1. Ti2WAl (space group #123): r2SCAN calculated E_g 0.00 eV
2. Li2MgTh2N4 (space group #166): HSE06+D3 calculated E_g 2.96 eV